DFT results

Crystal & Symmetry & Method & Interband ε2 (0.5 eV) & Interband ε2 (0.75 eV) & Interband ε2 (1 eV) & Interband ε2 (1.25 eV) & Interband ε2 (1.5 eV) & Interband ε2 (2 eV) \\
\hline
orthorhombic NH4InI3 & Pmm2, no. 25 & r²SCAN+rVV10 & 0.00 & 0.00 & 0.00 & 0.00 & 0.00 & 0.43 \\